First-principles data

Q: What does r2SCAN+D3(BJ) give for a (100)-oriented In₂Ga₂BAs₅ surface (space group I-4m2, tetragonal) (7.9 Å slab)?
A: The electron affinity is 4.38 eV.

Q: What does vdW-DF2 give for a two-dimensional (2D) nanosheet of AsSe₂ (space group C2/m, monoclinic) (N = 3 layers)?
A: The electron affinity is 4.59 eV.

Q: What does LDA give for a (100)-oriented K₃InBr₄ surface (space group I4/mmm, tetragonal) (16.3 Å slab)?
A: The electron affinity is 2.31 eV.

Q: What does HISS+SOC give for a (11-20)-oriented SrBeSbH surface (space group P3m1, trigonal) (16.8 Å slab)?
A: The electron affinity is 2.84 eV.

Q: What does EV93 give for a (11-20)-oriented In₂Al₂AsSb₃ surface (space group P3m1, trigonal) (11.0 Å slab)?
A: The electron affinity is 3.38 eV.

Q: What does r2SCAN+D3(BJ)-ATM give for a (100)-oriented RuNbO₄ surface (space group P-42₁m, tetragonal) (9.6 Å slab)?
A: The electron affinity is 6.30 eV.

Q: What does LDA give for a two-dimensional (2D) nanosheet of Y₂GeCl₂ (space group P-3m1, trigonal) (1 monolayer)?
A: The electron affinity is 4.64 eV.

Task: estimate the HISS result for the (100) surface of Pb3Sn2SeTe4 (space group I4/mmm) (8.9 Å film).
Answer: electron affinity 3.88 eV

Q: What does HISS give for a (101)-oriented MgGa₂Te₄ surface (space group I-42m, tetragonal) (21.4 Å slab)?
A: The electron affinity is 4.27 eV.

Task: estimate the HLE17 result for the (11-20) surface of CsBiSTe (space group R3m) (8.7 Å film).
Answer: electron affinity 2.92 eV

Q: What does HSE06 give for a (010)-oriented ordered Ba₀.₂Sr₀.₈O surface (space group C2/m, monoclinic) (7.3 Å slab)?
A: The electron affinity is 0.97 eV.

Q: What does HSE06 give for the (11-20) surface of Al5PSb4 (space group R3m) (6.4 Å film)?
A: The electron affinity is 4.79 eV.

Q: What does vdW-DF-cx give for the (110) surface of Rb5Cl4I (space group I4/mmm) (10.1 Å film)?
A: The electron affinity is 1.61 eV.

Task: estimate the mTASK result for a (001)-oriented AgBS₂ surface (space group P2₁, monoclinic) (14.2 Å slab).
Answer: electron affinity 3.43 eV

Task: estimate the HSE06 result for a (010)-oriented SrPb₄Se₅ surface (space group Immm, orthorhombic) (12.2 Å slab).
Answer: electron affinity 2.99 eV

Task: estimate the LAK result for a (100)-oriented K₂CdSbH surface (space group P2₁/m, monoclinic) (21.2 Å slab).
Answer: electron affinity 1.00 eV

Q: What does r2SCAN+D4 give for a (100)-oriented Cd₂OSe surface (space group Pnma, orthorhombic) (6.0 Å slab)?
A: The electron affinity is 4.37 eV.

Q: What does r2SCAN+rVV10 give for lead at the tin position (PbSn) (next to 4 S and 2 Se) in a sheet of HfSn₂S₃Se₃ (doped with 10% lead)?
A: The electron affinity is 5.81 eV.

Q: What does rev-vdW-DF2 give for a two-dimensional (2D) nanosheet of ordered WSe₀.₅Te₁.₅ (space group P2/m, monoclinic) (N = 4 layers)?
A: The electron affinity is 3.65 eV.

Task: estimate the HSE06 result for a (010)-oriented Pb₆S₅Te surface (space group C2/m, monoclinic) (12.8 Å slab).
Answer: electron affinity 3.08 eV

Task: estimate the HISS result for a (001)-oriented KLiCu₂Cl₄ surface (space group I222, orthorhombic) (16.0 Å slab).
Answer: electron affinity 2.28 eV

Q: What does PBEsol give for the (110) surface of zinc-blende BePo (space group F-43m) (10.3 Å film)?
A: The electron affinity is 3.64 eV.

Task: estimate the HSE06 result for a (10-10)-oriented PbSnS₂ surface (space group P-3m1, trigonal) (11.9 Å slab).
Answer: electron affinity 3.77 eV

Task: estimate the r2SCAN+rVV10 result for a (11-20)-oriented LaCu₂InO₄ surface (space group P-3m1, trigonal) (7.2 Å slab).
Answer: electron affinity 3.16 eV

Task: estimate the r2SCAN result for a (11-20)-oriented BaSrPBr surface (space group R3m, rhombohedral) (4.5 Å slab).
Answer: electron affinity 1.65 eV

Q: What does r2SCAN give for a (11-20)-oriented Hg₃S₂Se surface (space group P3m1, trigonal) (6.3 Å slab)?
A: The electron affinity is 4.62 eV.

Q: What does r2SCAN give for a (010)-oriented GdSeO₃Cl surface (space group Pnma, orthorhombic) (7.0 Å slab)?
A: The electron affinity is 3.21 eV.

Q: What does r2SCAN+D4 give for the (010) surface of Hg2Zn2STe3 (space group Cm) (6.5 Å film)?
A: The electron affinity is 3.88 eV.

Task: estimate the rMS-RPBEl result for a two-dimensional (2D) nanosheet of Mo₅S₇SeTe₂ (remark: doubtful).
Answer: electron affinity 3.99 eV

Task: estimate the HSE06 result for a (110)-oriented CsAuSe₃ surface (space group C2/c, monoclinic) (11.0 Å slab).
Answer: electron affinity 3.22 eV

Task: estimate the WC result for a two-dimensional (2D) nanosheet of ordered NiSe₁.₅S₀.₅.
Answer: electron affinity 5.04 eV

Task: estimate the PBEsol result for a (010)-oriented Cu₂CdGeS₃Te surface (space group Cm, monoclinic) (4.0 Å slab).
Answer: electron affinity 4.37 eV